* Te3O4 in Pmmm, at 8 GPa: PBE+D3 volume 19.7 Å³ per atom
* hcp cadmium in P63/mmc, -3% biaxial strain in the (10-10) plane: DFT-PBEsol (remark: doubtful) mean Fermi velocity 12.98 10⁵ m/s, energy relative to the unstrained cell 15.44 meV/atom
* ZrHfGe2O8 in Pmm2, at 4 GPa: PBE+D3(BJ) volume 10.4 Å³ per atom
* Al2CS in P3m1: revTPSS mean electron effective mass 0.37 electron masses
* BiSb3Se2Te3S in Cm: PBE+D3(BJ) shortest distance from Se to its first shell of neighbours 2.750 Å, longest distance from Se to its first shell of neighbours 2.883 Å
* arsenic triiodide in R-3, at 1 GPa: PBEsol+D3 mean electron effective mass 0.44 electron masses
* TaNbO4 in I-4m2: DFT (r2SCAN) computed band gap 0.00 eV
* NbFePb2O6 in P4/mmm, +4.5% shear strain between [001] and [100]: DFT-PBEsol net magnetic moment 0.33 μB per atom